Computed values

With rev-vdW-DF2, we obtain for cyclo[C(C(CH2)(CH3))CH(O)CHC(CH2)CHCH](ads) on Ru(0001) (remark: this method missed its lab check) a formation energy taking CH4(g), H2O(g) and H2(g) as reference states of 7.09 eV.
With optB88-vdW//rev-vdW-DF2, we obtain for acac adsorbed on Mo(321) (acac: acetylacetonate) (remark: the same calculation in rev-vdW-DF2 missed its lab check) a formation energy taking CH4(g), H2O(g) and H2(g) as reference states of 1.83 eV.
Calculations on CH2CH(CH2)O on Rh(211) with rev-vdW-DF2 (remark: this method missed its lab check) yield a formation energy taking CH4(g), H2O(g) and H2(g) as reference states of 2.74 eV.
Calculations on NH2 on NH-precovered Ir(111) (7.8 NH/nm²) (in-plane cell area 1.03 nm²) with rev-vdW-DF2 (remark: this method missed its lab check on clean surfaces) yield an E_form using NH3 gas and H2 gas as references of 0.19 eV and a change in adsorption energy relative to the clean surface (positive = weaker binding) of 0.69 eV.
With r2SCAN meta-GGA, we obtain for interstitial F in non-crystalline InGaZnO4 (fluoride site at q = -1, bond lengths F–Ga 1.92 Å and F–Zn 2.12 Å, EF at the CBM, referenced to ½F2) (remark: a learned potential made the glass; not checked against measurements; one site in one model) an energy required to form the defect in charge state -1 of -3.15 eV.
Calculations on interstitial N2 in a-InGaZnO with In:Ga:Zn = 2:1:1 (void-adjacent site where it sits as molecular N2 in charge state 0, neither N bonded to a metal, EF at the CBM, relative to N2 gas) with HISS (remark: a learned potential made the glass; not checked against measurements; without dispersion; one site in one model) yield an energy required to form the defect in charge state 0 of 1.12 eV.
Calculations on adsorbed SiBr2I on silicon-terminated MoSi2(10-11) (hexagonal polymorph) with optB88-vdW//rev-vdW-DF2 (remark: the same calculation in rev-vdW-DF2 missed its lab check; the surface itself rearranges; some starts fell apart, so it may be short-lived) yield an E_f (vs. HBr(g), SiH4(g), HI(g), H2(g)) of -3.48 eV.